One impact of a neutral 50 eV Ar atom on aminated monoclinic HfO2(001), with 3.8 bridging NH2 and 3.8 bridging OH per nm², after adding 3.8 HF per nm² (straight down the normal, aimed 0.12 Å off the F atom sitting 0.3 Å above the top and 1.94 Å off the Hf atom sitting 0.8 Å below the top, slab at 0 K) was studied in PBEsol on r2SCAN geometries (remark: not checked against measurements; one trajectory, not a mean), where its lasting change in total energy on going from the undisturbed target and free incident particle to the relaxed target plus any departed particles at rest equals 3.13 eV.

The complex formed by Na at an interstitial site and Pt at a substitutional site in silicon (charge -1, atom: Si with 3 Si at 2.28 to 2.48 Å, 1 Pt at 2.36 Å and 1 Na at 2.54 Å, 2.4 Å from the defect) was studied in HSE06 ΔSCF on r2SCAN geometries (remark: such values missed their lab check; the ground state's spin is unsure; one k-point can split like atoms by about 0.3 eV; the frozen core may make Si's shifts 10 to 20% too large), where its Si 2p BE shift vs. pristine crystal equals -0.54 eV.

Within PBEsol, the band of the bend of OH bonded to Si (mixed with the Si-O stretch of OH bonded to Si; motion of the slab's own bonds; the 3rd highest in wavenumber of 3 such; one mode per cell) at the reacting site before the step (O)2Hf(NEtMe)2* + H2O → (O)2Hf(NEtMe)(OH)* + HNEtMe (earlier: Hf(NEtMe)4 binds at O-H and loses NEtMe as HNEtMe, then the grafted group loses NEtMe as HNEtMe to another O-H) on a-SiO₂ terminated by OH at an areal density of 4.1 nm⁻² (cell area 1.5 nm²) (remark: not checked against measurements; one small patch, and a learned potential made the glass; less sure, as it couples to atoms that were held) is found to have an infrared intensity per cell for polarization perpendicular to the surface of 0.2 km/mol.

The Ti vacancy at the I2 stacking fault on (0001) in Ti (P63/mmc) was studied in r2SCAN (remark: not checked against measurements; this method probably overstates the magnetism), where its E_seg at the site nearest the fault plane, negative for binding equals -0.054 eV and its minimum segregation energy among sites near the fault, negative if attractive equals -0.083 eV.

Within HSE06 + transition-state theory with r2SCAN prefactors, an O vacancy holding one H in amorphous Sn-Zn oxide (Sn:Zn = 1:2) (mean over sites) (remark: a learned potential made the glass; not checked against measurements) is found to have a log10 k_hop(100 °C) in s⁻¹, minimum-Ea transfer of H from a metal cation to a lattice oxygen giving OH, charge state +1 of 0.9, a log10 k_hop(250 °C) in s⁻¹, minimum-Ea transfer of H from a metal cation to a lattice oxygen giving OH, charge state +1 of 4.4 and a log10 k_hop(400 °C) in s⁻¹, minimum-Ea transfer of H from a metal cation to a lattice oxygen giving OH, charge state +1 of 6.4.

Within binary-encounter-Bethe (BEB) theory on G0W0 levels//ωB97X-D3(BJ), gaseous SiFBr3 (name: tribromofluorosilane) (remark: not checked against measurements) is found to have an electron ionization (EI) cross-section peak energy of 68 eV.

Within r2SCAN+rVV10, the removal of one surface atom as H2O(g) on GeO₂(110) (rutile, initially clean) + 8.4 HBr(ads) per nm² (1.07 nm² surface cell) (remark: not checked against measurements; a rebuilt layer, which a real surface needn't reach; an upper bound; sensitive to the slab's thickness) is found to have an E_removal (easiest site found, any ligands from the surface) of 1.30 eV.

The complex formed by H at an interstitial site and Si-site Ti in 4H-silicon carbide (quasi-cubic Si site, spin moment 0 μB in charge state +1 and 1 μB in charge state 0) was studied in HISS (remark: one charge is never the lowest (negative U); one vibration describes it poorly; from an extrapolated curve; such barriers missed their lab check, and real ones can be far lower), where its electron capture barrier Eb (classical, CCD, initial charge state q = +1) equals 0.59 eV.

Within transition-state theory on PBEsol with r2SCAN+rVV10's prefactor, a single adatom of Co on Mo(110) with one quarter of its top-layer sites taken by Ir (remark: not checked against measurements; the added element's arrangement is assumed) is found to have a hopping rate per path in the easiest direction at 25 °C of 18 s⁻¹, a hopping rate per path in the easiest direction at 100 °C of 3600 s⁻¹, a hopping rate per path in the easiest direction at 250 °C of 1.5e+06 s⁻¹ and a hopping rate per path in the easiest direction at 400 °C of 4.4e+07 s⁻¹.

Ti-site Sc in titanium nitride (No. 225) was studied in RPBE on r2SCAN geometries (remark: not checked against measurements), where its solution energy of Sc relative to bulk Sc and bulk Ti equals -0.29 eV.

A C atom (bonded to 3 H and C; one of 2 alike) of intact adsorbed acetone on clean m-ZrO₂(-111) (adsorbate coverage of 0.75 per nm²) was studied in HSE06 ΔSCF on r2SCAN+rVV10 geometries (remark: its lab check passed, but had no case like this; a bond of the surface opens), where its EB(C 1s) (adsorbate-free surface E_vac = 0, calibrated to one experimental line) equals 289.45 eV.

polar orthorhombic (Pca21) Hf0.5Zr0.5O2 with Mg on 6.25% of the cation sites and compensating vacancies on 3.12% of the O sites ((111) film at 0% biaxial strain, one quasi-random Hf15Zr15Mg2O62 cell, uniform polarization reversal with oxygen crossing the cation planes, through Pbcm) was studied in PBEsol (remark: not checked against measurements), where its activation barrier for ferroelectric switching equals 159.6 meV per formula unit, its energy difference between the reversed and initial states at fixed dopant positions equals 17.5 meV per formula unit and its spontaneous polarisation along c, taken as half the switched charge equals 68.9 μC/cm².